Simulation summary

substitutional Ga on Si site 1 (2 Ge and 2 Si neighbors) in layer 2 of the a-Ti0.50(Si,Ge)0.50/Si0.5Ge0.5 interface (sample 9) / r2SCAN (VASP, relaxed) / segregation energy with respect to a bulk site: -0.642 eV / shift in the Schottky barrier for electrons: 0.277 eV / excess volume introduced by the dopant: -1.78 Å^3